r²SCAN+D3(BJ)-ATM run on RbPdO6Br [P312] (remark: doubtful) finished: m_h* (harmonic average over directions) = 5.694 m_e
r²SCAN+D3(BJ)-ATM run on SrCaMo2O8 [I-4] (remark: doubtful) finished: m_h* (harmonic average over directions) = 2.317 m_e
r²SCAN run on Zn2CdTe3 [Cmc21] finished: m_h* (harmonic average over directions) = 0.268 m_e
rev-vdW-DF2 run on Ca3SeC3 [P-6m2] finished: m_h* (harmonic average over directions) = 0.576 m_e, G_Hill = 30.92 GPa, Young's modulus (Voigt–Reuss–Hill average) = 79.47 GPa, elastic constant C11 = 113.7 GPa, elastic constant C12 = 60.47 GPa